Calculated properties

Q: What does GGA-PBEsol give for Sn2GePb (P-6m2) (+0.8% biaxial strain in the (10-10) plane)?
A: The volume is 33.4 Å³/atom.

Q: What does HSE give for CdMgSe2 (Cmc21)?
A: The volume is 25.8 Å³/atom.